DFT results

1. gas-phase dissociative electron attachment e⁻ + SnMe2(NH2)2 → SnMe(NH2)2 + CH3⁻: r²SCAN-D4//ωB97X-D3(BJ) (remark: not checked against measurements) thermochemical reaction threshold ΔE(0 K) 2.61 eV
2. monolayer GaSe on a polar monolayer of α-In2Se3-type Ga2Se3, 1×1 on 1×1 cells, the polar layer strained to fit, the polar layer's dipole away from GaSe, which lies on its sixfold side: optB86b-vdW (remark: not checked against measurements) valence band discontinuity (E_v of GaSe minus E_v of the polar layer) 0.202 eV, vacuum-aligned VBM of GaSe (vacuum taken below the polar layer) -4.769 eV, CBO (GaSe CBM minus polar-layer CBM) 1.221 eV, GaSe conduction band edge position versus the vacuum level outside the polar layer's bottom surface -2.687 eV
3. gas-phase reaction Se(NEtMe)2 + H2O → Se(NEtMe)(OH) + HNEtMe: transition-state theory on r²SCAN-D4//PBE0-D3(BJ) (remark: not checked against measurements; the barrier from the reactants' complex may be much higher) lg(k′/s⁻¹) at 200 °C and 100 Pa coreactant partial pressure, pseudo-first-order -8.2, lg(k′/s⁻¹) at 300 °C and 100 Pa coreactant partial pressure, pseudo-first-order -6.4, lg(k′/s⁻¹) at 400 °C and 100 Pa coreactant partial pressure, pseudo-first-order -5.1
4. GaN (gallium mononitride), oxygen interstitial, charge -1, spin 1/2, about Cs symmetry, nucleus: Ga with 4 N at 1.94 to 2.01 Å and 1 O at 2.11 Å, 1.94 Å from the atom with the most spin, mean of 2 alike: PBEsol on HSE06 geometries (remark: this charge is never the stable one) C_Q(⁶⁹Ga) -20.8 MHz, Voronoi atomic spin population ρ -0.003 electrons
5. adsorbed N2H4 on clean TiN(100), adsorbed as the whole molecule, 0.86 per square nanometre: rev-vdW-DF2 (remark: the program warned about an electronic state) shortest bond length between an N atom of the adsorbate and an Ti atom of the surface 2.43 Å
6. the reaction RuF4* → RuF3* + F* on Al-terminated RuAl(100): rev-vdW-DF2 (remark: this method missed its lab check; further bonds break past the saddle) activation energy (E_a) relative to the adsorbed reactant state 0.64 eV
7. hydroxylated monoclinic HfO2(-111), with 2.3 terminal OH and 2.3 bridging OH per nm², C atom (in C4H11HfN2; bonded to 3 H and N; one of 3 alike) of the adsorbed product of the step O-Hf(NMe2)3* → O-Hf(NMe2)(NMeCH2)* + HNMe2 (earlier: Hf(NMe2)4 binds at O-H and loses NMe2 as HNMe2), coverage 0.76 per nm²: PBEsol ΔSCF on r²SCAN+rVV10 geometries (remark: its lab check passed, but had no case like this; the product may have lower forms) carbon 1s ionisation energy referred to the adsorbate-free surface's vacuum level after calibration against a single measured line 290.50 eV
8. bare Ru(0001) surface, surface Ru atom (bonded to 9 Ru, and to N of the adsorbate; 0.1 Å above the adsorbate-free surface's top heavy atom) beside reacted N2O (split into N2 (on Ru) and O (on Ru)), areal coverage of 0.99 per square nanometer: r²SCAN ΔSCF on r²SCAN+rVV10 geometries (remark: other products may be lower) binding energy E_b of the ruthenium 3d5/2 level with respect to the Fermi energy after calibration to one experimental line 279.94 eV, Ru 3d5/2 chemical shift referenced to the substrate's own Ru 3d5/2 line -0.05 eV, initial-state contribution to the substrate-referenced ruthenium 3d5/2 binding-energy shift -0.11 eV, final-state contribution to the Ru 3d5/2 core-level shift relative to the substrate peak 0.06 eV